We ran mBEEF on a Pd-for-Ru substitution (site 3 of 4) in Ti₂NbRu₃ (P4/mmm) (16.7% Pd doping) and found that its mean density of states in a window of roughly ±0.4 eV centred on EF is 0.838 states/eV per atom.
We ran N12 on an Ag-for-Cu substitution (site 2 of 2) in wurtzite-kesterite copper zinc silicon sulfide (1 in every 8 substituted) (remark: doubtful: it includes the strain energy of another functional's geometry) and found that its ΔE_sub is 0.53 eV.
When In₃Ga₃Al₄P₆Sb₄ (Cm) is calculated with SG4, the ΔHf is -0.14 eV/atom.
We ran PBEsol on LaRuPd₂Al₄ (R3̄m) and found that its mean density of states in a window of roughly ±0.4 eV centred on EF is 0.423 states/eV per atom.
When a neutral vacant Si site (site 4 of 6) in ordered Sn₀.₁Ge₀.₃Si₀.₆ (Cm) (supercell of 30 atoms) is calculated with PBEsol (remark: doubtful: the moment doesn't fit the electron count, so bands are partly filled on this k-mesh), the total spin magnetic moment of the cell is 0.666 μB and the largest atomic spin magnetic moment is 0.081 μB.
When a neutral S-on-Te antisite in a sheet of Ga2TeS (32-atom cell) is calculated with HSE06 (remark: doubtful), the valence band maximum below the vacuum level is 6.09 eV.
We ran HSE06+D3(BJ) on W3MoS2Se4Te2 (P3m1) and found that its calculated highest occupied to lowest unoccupied eigenvalue gap is 0.328 eV.
When Ca₄CdHg₃Ge₄ (I4̄2m) is calculated with PBEsol, the mean density of states in a window of roughly ±0.4 eV centred on EF is 0.305 states/eV per atom and the mixing enthalpy with respect to P4/nmm CaHgGe and P4/nmm CaCdGe is -2.116 meV/atom.
We ran r2SCAN+SOC on Cd substituting for Y in YB4 (P4/mbm) (1 in 8) and found that its ΔE_sub is 4.96 eV.
We ran r2SCAN+D3(BJ)-ATM on Nb₃Te₅Se (Cm) and found that its ΔHf is -0.60 eV/atom.
We ran r2SCAN on Al substituting for Co in MnFe2Co2Ni7 (P4/mmm) (1 in 8) (remark: doubtful: it includes the strain energy of another functional's geometry) and found that its ΔE_sub is -0.98 eV.
When a Sb-for-S substitution in 1T-platinum disulfide (P3̄m1) (5.56% Sb doping) is calculated with r2SCAN+rVV10, the a is 3.594 angstrom, the cell parameter along the c axis is 4.921 angstrom, the ⟨d⟩ from the doped site to its 3 NNs is 2.615 angstrom and the ΔV/V (per-atom volumes) is -1.751 %.
When a neutral S interstitial in CdHg₂S₃ (I4̄m2) (30-atom supercell, referenced to the pure elements) is calculated with HSE06 (remark: doubtful: it includes the strain energy of another functional's geometry), the defect formation energy is 1.48 eV.
When a sheet of TaW2S4Se2 (Cm) (1 layer) is calculated with HISS, the mean density of states in a window of roughly ±0.2 eV centred on EF is 0.232 states/eV per atom.
We ran HSE06 on Sc3Co2RhPt6 (C2/m) and found that its mean density of states in a window of roughly ±0.4 eV centred on EF is 0.314 states/eV per atom, its spin polarisation in the vicinity of the Fermi level is -36.96 % and its largest atomic spin magnetic moment is 2.423 μB.
When a neutral vacant W site in V₂W₂CN₃ (Fmm2) (24-atom supercell, referenced to the pure elements) is calculated with vdW-DF (remark: doubtful: it includes the strain energy of another functional's geometry), the defect formation energy is 1.73 eV.